First-principles data

Within PBEsol on HSE06 geometries, the Be<sub>B</sub>-C<sub>N</sub> complex in cubic BN (charge -1, spin 1/2, about C3v symmetry, nucleus: B with 4 N at 1.55 to 1.57 Å, 3.83 Å from the atom with the most spin, mean of 3 alike) is found to have a ¹¹B Fermi contact term A<sub>iso</sub> of 3.16 MHz, an A<sub>dip</sub>(¹¹B) (A∥ = A<sub>iso</sub> + 2A_dip) of 1.03 MHz, a nuclear quadrupole coupling constant of ¹¹B of -0.18 MHz and a net unpaired spin inside the atomic Voronoi polyhedron of 0.006 electrons.